We ran DFT-PBEsol on N substituting for O in cubic BaZrO3 in Pm-3m (4.17% N) and found that its net spin magnetization integrated over the cell is 1 μ_B. When silicon incorporated on the aluminum sublattice (Si_{Al}) (site 1 of 3) in InAl3N4 in P3m1, no. 156 (8.33% Si) is calculated with SCAN (remark: doubtful), the net spin magnetization integrated over the cell is 0.125 μ_B and the max. atomic spin moment m_s is 0.009 μ_B. When a neutral vacancy on the germanium sublattice (V_{Ge}) in Co4GeSi3 in R3, no. 146 (32-atom cell) is calculated with DFT-PBE (remark: doubtful: the moment doesn't fit the electron count, so bands are partly filled on this k-mesh), the net spin magnetization integrated over the cell is 3.69 μ_B and the max. atomic spin moment m_s is 0.422 μ_B. When a neutral vacancy on the sodium sublattice (V_{Na}) in NaBiS2 in R-3m, no. 166 (28-atom cell) is calculated with DFT-PBE (remark: doubtful), the net spin magnetization integrated over the cell is 0.430 μ_B and the max. atomic spin moment m_s is 0.020 μ_B. When In substituting for Sn in KLiSnN2 in P-4m2 (16.7% In) is calculated with DFT-r2SCAN (remark: doubtful: two programs disagree under PBEsol), the net spin magnetization integrated over the cell is 1 μ_B. We ran DFT-PBEsol on a neutral vacancy on the indium sublattice (V_{In}) (next to 4 P) in In2AlP2Sb in Imm2, no. 44 (30-atom cell) (remark: doubtful: the moment doesn't fit the electron count, so bands are partly filled on this k-mesh) and found that its net spin magnetization integrated over the cell is 0.597 μ_B and its max. atomic spin moment m_s is 0.047 μ_B. We ran AM05 on yttrium incorporated on the calcium sublattice (Y_{Ca}) (next to 1 Ge and 3 Si) in Sr2Ca2SiGe in Pmn2_1, no. 31 (1 in 8) (remark: doubtful) and found that its net spin magnetization integrated over the cell is 0.002 μ_B and its max. atomic spin moment m_s is 0.000 μ_B. We ran DFT-PBE on a neutral Si vacancy (6-fold site) in Ge2SiN4 in R3m (28-atom cell) and found that its net spin magnetization integrated over the cell is 3.996 μ_B and its max. atomic spin moment m_s is 0.223 μ_B. We ran optB88-vdW on a neutral vacancy on the lithium sublattice (V_{Li}) in ferroelectric LiTaO3 (40-atom cell) and found that its net spin magnetization integrated over the cell is 0.999 μ_B and its max. atomic spin moment m_s is 0.105 μ_B. When a neutral As vacancy (site 7 of 7) in InGaAl5As7 in P1 (28-atom cell) is calculated with DFT-PBE (remark: doubtful), the net spin magnetization integrated over the cell is 0.480 μ_B and the max. atomic spin moment m_s is 0.043 μ_B. We ran optB88-vdW on Sb substituting for Si in SiGe3C4 in P-43m (1 in 4) (remark: doubtful) and found that its net spin magnetization integrated over the cell is 0.476 μ_B and its max. atomic spin moment m_s is 0.015 μ_B. When a neutral vacancy on the zirconium sublattice (V_{Zr}) in HfZrO4 in P-4m2, no. 115 (24-atom cell) is calculated with DFT-PBEsol, the net spin magnetization integrated over the cell is 4 μ_B.